formula	space group	functional	result
AlTaP2O12S	Cc, no. 9	r2SCAN	m_e* 4.20 m₀
AuAsF6	F-43m, no. 216	r2SCAN	theoretical minimum direct band gap with spin-orbit coupling 1.46 eV
europium palladium phosphide (Eu3Pd2P4)	C2/m, no. 12	r2SCAN	V/N 20 Å³/atom
barium tantalum oxide (Ba2TaO5)	Pnma, no. 62	r2SCAN	mean Bader charge on barium atoms 1.61 e; mean Bader charge on tantalum atoms 2.88 e; mean Bader charge on oxygen atoms -1.22 e